Computed values

When AgCrRh2 in P4/mmm is calculated with WC, the D(E) averaged from about 0.2 eV below to about 0.2 eV above EF is 1.036 states/eV per atom and the mean Fermi velocity ⟨vF⟩ is 4.009 10⁵ m/s.
We ran PBEsol on the calcium selenide Ca₄Se₃ in R3̄m (+1.5% biaxial strain in the (11-20) plane, other dimensions held) and found that its D(E) averaged from about 0.2 eV below to about 0.2 eV above EF is 0.227 states/eV per atom, its strain energy is 3.585 meV/atom and its avg. in-plane stress (+ = tension) is 1.370 GPa.